{"compound": "P63/m Ca5P3O12F(11-20) on Pmn21 Ag3PSe4(010)", "method": "r2SCAN+rVV10 with HSE06 band edges", "VBO (film relative to the substrate) [eV]": -2.26, "CBO (film relative to the substrate) [eV]": 3.96}
{"compound": "I4/mcm Ba3TiS5(001) on I-42d MgGeAs2(001)", "method": "r2SCAN+rVV10 with HSE06 band edges", "VBO (film relative to the substrate) [eV]": -0.03, "CBO (film relative to the substrate) [eV]": 0.66}